First-principles data

low-density amorphous InGaZnO4 (4.75 g/cm³), O atom (bonded to 2 In and 1 Ga; 3.39 Å from the defect) at an O vacancy (charge 0; the missing O was bonded to 2 In and 1 Ga; nearest metals Ga at 1.4 Å, In at 2.0 Å, In at 2.0 Å, Ga at 3.1 Å and Zn at 3.1 Å) by LAK on r2SCAN geometries (remark: such values missed their lab check; a learned potential made the glass) → ¹⁷O QCC (C_Q) 4.05 MHz
amorphous In-Ga-Zn oxide (In:Ga:Zn = 2:3:1), O atom (bonded to 1 In and 2 Ga at 1.81 to 2.20 Å), defect-free, quenched sample 6 by HSE06 on r2SCAN geometries (remark: such values missed their lab check; a learned potential made the glass) → ¹⁷O QCC (C_Q) -3.77 MHz